Simulation summary

DFT-r2SCAN run on iron gold antimonide FeAuSb4 (P2/m), (110) facet, slab thickness = 12.5 Å finished: γ_surf = 0.6 J/m2
DFT-PBEsol run on Pb4Sn2Se3Te3 (P1) finished: calculated widest gap in the density of states around E_F = 0.214 eV, calculated HOMO-LUMO gap = 0.214 eV
DFT-HSE06 run on PtAuAg2 intermetallic (C2/m), (010) facet, slab thickness = 4.2 Å (remark: doubtful: it includes the strain energy of another functional's geometry) finished: γ_surf = 1.2 J/m2
DFT-PBEsol run on RuNiCu9Al intermetallic (P3m1) finished: average DOS within approximately ±0.4 eV of the Fermi level = 0.613 states/eV per atom
r2SCAN+D3(BJ) run on Cu3VS2Te2 (Cmm2), neutral V-on-Te antisite, 32-atom cell finished: total spin magnetic moment of the cell = 5 Bohr magnetons, maximum spin magnetic moment on a single atom = 3.083 Bohr magnetons
SevenNet-l3i5 (machine-learned potential) run on BaIr2PdGa4 intermetallic (R-3m), (11-20) facet, slab thickness = 4.3 Å finished: γ_surf = 0.7 J/m2
DFT-PBEsol run on BaNiCu2 intermetallic (R-3m) finished: average DOS within approximately ±0.4 eV of the Fermi level = 0.622 states/eV per atom
DFT-HSE06 run on BaCuMnSe3 (Cmcm) finished: magnetic moment = 0.7 μB/atom
DFT-HSE06 run on LaAg8Zn4 intermetallic (I4/mmm) finished: formation enthalpy = -0.2 eV/atom
DFT-HSE06 run on La2PtAl intermetallic (R3m) (remark: doubtful: it includes the strain energy of another functional's geometry) finished: formation enthalpy = -0.8 eV/atom
DFT-HSE06 run on gadolinium copper oxide GdCuO2 (P63/mmc) finished: calculated widest gap in the density of states around E_F = 3.792 eV, calculated HOMO-LUMO gap = 3.792 eV, maximum spin magnetic moment on a single atom = 6.930 Bohr magnetons
DFT-PBEsol run on Rh2Ga5 intermetallic (P-1), neutral Rh-on-Ga antisite defect (12-fold site), supercell of 28 atoms, under gallium-rich conditions finished: formation enthalpy = 2.2 eV
DFT-r2SCAN run on rubidium manganese iodide Rb2MnI6 (Fm-3m), (111) facet, slab thickness = 19.2 Å finished: maximum spin magnetic moment on a single atom = 3.654 Bohr magnetons
PET-OMat-S (machine-learned potential) run on Pd3In (Pmmn), (100) surface, 9.2 Å film finished: γ_surf = 1.1 J/m2
DFT-PBEsol run on NbLaPO (P4/nmm) finished: lowest optical-branch frequency at the BZ center (negative for an imaginary mode) = 68.22 cm-1
SG4 run on zirconium copper arsenide Zr2CuAs4 (P-4m2), neutral Kr interstitial, 28-atom cell, μ_i = μ_i(pure element) (remark: doubtful: it includes the strain energy of another functional's geometry) finished: formation enthalpy = 5.4 eV
DFT-PBEsol run on GaAlTeSe4 (I-4) finished: static relative permittivity = 18
PET-OMAD-S (machine-learned potential) run on tantalum tungsten vanadium carbide Ta2W2VC5 (I4/mmm), (110) facet, slab thickness = 6.5 Å finished: γ_surf = 1.3 J/m2
DFT-r2SCAN run on cesium manganese vanadium chloride CsMnVCl6 (P312), neutral O interstitial, 27-atom cell, μ_i = μ_i(pure element) (remark: doubtful: the reference from which the result counts may be unsound) finished: formation enthalpy = 2.5 eV
DFT-HSE06 run on Cd3AlGa2As3Se3 (Cm) finished: conduction-band effective mass = 0.08 m₀
PET-OMat-S (machine-learned potential) run on In6N5As (P3m1), neutral N vacancy defect (site 3 of 5), 36-atom cell, μ_i = μ_i(pure element) finished: formation enthalpy = 1.2 eV
DFT-r2SCAN run on hafnium copper gallium carbide Hf4CuGaC2 (P-6m2), Zn-for-Cu substitution, 1-in-4 replacement finished: lattice constant a = 3.264 angstrom, unit-cell parameter c = 13.80 angstrom, mean distance between the dopant and its 6 nearest neighbours = 2.861 angstrom, volume change per atom = 0.893 %
PBEsol+DMFT run on PtPdNi2 intermetallic (R-3m), (11-20) facet, slab thickness = 4.0 Å finished: maximum dynamically screened moment of a d shell in the paramagnetic state = 0.811 Bohr magnetons, largest unscreened (instantaneous) d-shell local moment = 1.050 Bohr magnetons, ratio of the quasiparticle effective mass to the band mass = 3.612
DFT-r2SCAN run on Mg4Ag5Sn intermetallic (P4/mmm) finished: volume per atom = 19 A^3/atom